Simulation summary

hybrid DFT (HSE06) run on β-Ga2O3 (C2/m), F-Ca pair (FO–CaGa), charge +1, spin 1/2, on the O site with 3 Ga at a mean 1.91 Å and the Ga site with 6 O at a mean 2.00 Å, about C1 symmetry, nucleus: O with 3 Ga at 1.86 to 1.95 Å, 2.78 Å from the atom with the most spin finished: p contribution to the site's PAW-sphere spin magnetisation = 0.034 electrons
r2SCAN+rVV10 run on (2×2)-O/Ru(0001) with 1/4 ML of O at hcp sites, reaction Si2Cl6 → SiCl3* + SiCl3* (dissociative adsorption; SiCl3 = trichlorosilyl), surface cell area 1.01 nm² finished: zero-point energy correction to the reaction energy from the separated reactants to the product = 0.04 eV
RPBE//r2SCAN+rVV10 run on otherwise H-covered InN(0001), reaction NH3(g) + C2H5* → NH2* + C2H6(g) (exchange with a surface group; the molecule's H atom bonds to the surface group's C atom, and the rest of the molecule stays on the surface) at a surface In atom, H on three top atoms in four, a neighbouring In bears H, 1.30 nm² cell (remark: not checked against measurements; includes a rearrangement after desorption) finished: energy of desorption of the gaseous product = -0.62 eV
r2SCAN with HSE06 band edges run on ordered Hf0.5Zr0.5O2 (P-1), P interstitial (P_i), ordered alloy, under the most favorable growth conditions for the defect, Δμ_P = 0 eV relative to the elemental phase (remark: a lower state may be missing; not checked against measurements) finished: ΔEf(q = +2) with the Fermi energy at the VBM = -1.64 eV
r2SCAN ΔSCF on r2SCAN+rVV10 geometries run on bare (-111) surface of monoclinic ZrO2, N atom (bonded to N and C, and to Zr of the surface) of intact adsorbed benzotriazole, coverage 0.75 × 10¹⁴ cm⁻² (remark: its lab check passed, but had no case like this; less sure, as electrons probably drifted into a level that the hole pulls down) finished: EB(N 1s) (adsorbate-free surface E_vac = 0, calibrated to one experimental line) = 405.84 eV
rev-vdW-DF2 run on α-cristobalite SiO2(101) with a single-silanol density of 4.9 nm⁻², band of the N-N stretch of NH2 bonded to N (one mode per cell) at the reacting site after the step O-MoCl4* + N2H4 → O-MoCl3(NHNH2)* + HCl (earlier: MoCl5 binds at O-H and loses Cl as HCl), 1.6 nm² supercell (remark: not checked against measurements; the product may have lower forms) finished: IR intensity per cell with the field normal to the surface = 16 km/mol
DD-r2SCAN run on diamond cubic Si (Fd-3m), Sn on Si's site next to interstitial Cu, net spin 0 μB at charge +1 and 1 μB at charge 0 finished: (+1/0) thermodynamic transition level above the valence band edge = 0.99 eV, (+1/0) thermodynamic transition level below the conduction band edge = 0.16 eV
DFT-PBEsol run on Mo(110) with no preadsorbed species, band of the bend of CH bonded to two C and Mo (the 5th highest in wavenumber of 6 such; one mode per cell) at the reacting site after the step aniline → NHPh* + H* (aniline dissociates at a bond to H), 1.1 nm² supercell (remark: such values missed their lab check in r2SCAN+rVV10; the product may have lower forms) finished: harmonic frequency = 787 cm⁻¹